PBEsol gives rhombohedral CdTl4Sb4Te [R3m, No. 160] (lattice fixed to that of CdTl4Sb4Se) a minimum optical phonon frequency ω_min at the Γ point (imaginary modes negative) of 16.48 cm⁻¹.
PBEsol predicts that tetragonal cadmium gallium oxide (CdGa2O4) [P-42m, No. 111] has a minimum optical phonon frequency ω_min at the Γ point (imaginary modes negative) of 84.63 cm⁻¹.